First-principles data

With HSE06, we obtain for Nb substituting for Ti in MgTiPt₆ intermetallic (P4/mmm) (substituted fraction x = 1/4) a density of states within about 0.4 eV of the Fermi level of 0.451 states/eV per atom. Experiment gives undoped CuAlS2 (chalcopyrite, I-42d) a band gap of 3.5 eV (298 K). Calculations on Li substituting for Cu in chalcopyrite copper aluminum disulfide (I-42d) (substituted fraction x = 1/10) with HSE06 yield a computed widest gap near the Fermi level of 3.249 eV and a computed gap between filled and empty levels of 3.249 eV. With HSE06, we obtain for Mo substituting for Bi (site 1 of 2) in monoclinic BaBiO3 (C2/m) (1 in 6) (remark: doubtful: it includes the strain energy of another functional's geometry) a substitution energy of -4.32 eV. With HSE06, we obtain for a (001) slab of RuGa₂ intermetallic (Fddd) (13.0 Å thin film) (remark: doubtful) a work function of 4.27 eV. Calculations on the niobium nickel silicide NbNiSi₂ (P4/nmm) with rVV10 yield a density of states within about 0.4 eV of the Fermi level of 0.577 states/eV per atom, a spin polarisation near the Fermi level of -4.02 % and a largest spin moment on one atom of 0.180 μB. With HSE06, we obtain for a (110) slab of strontium ruthenium oxide Sr₂Ru₃O₈ (C2/m) (10.8 Å thin film) an electron affinity of 2.97 eV. Calculations on Co substituting for S (site 1 of 3) in ZrS3 (P21/m) (1 in 24) with r²SCAN+rVV10 yield a lattice constant a of 5.116 Å, a lattice constant b of 3.640 Å, a lattice constant c of 9.011 Å, a mean distance from the doped site to its nearest neighbour of 2.225 Å and a change in volume per atom of -0.490 %. With r²SCAN+rVV10, we obtain for Nb₆MnRh intermetallic (Pm-3) a density of states within about 0.4 eV of the Fermi level of 0.835 states/eV per atom. With SevenNet-l3i5 (machine-learned potential), we obtain for VNi₅ intermetallic (C2/m) a formation energy of -0.21 eV per atom. With vdW-DF2, we obtain for Pd substituting for Au in NaAuGe (Imm2) (1 in 8) a density of states within about 0.4 eV of the Fermi level of 0.332 states/eV per atom. With PBEsol, we obtain for a (11-20) slab of lithium holmium selenide LiHoSe₂ (R-3m) (4.0 Å thin film) a net magnetic moment of 1.00 μB per atom. With MS-B86bl, we obtain for a neutral Ga-on-Ca antisite (14-fold site) in Ca₅MgGa₂ intermetallic (Fmmm) (periodic cell with 32 atoms) a density of states within about 0.4 eV of the Fermi level of 0.774 states/eV per atom.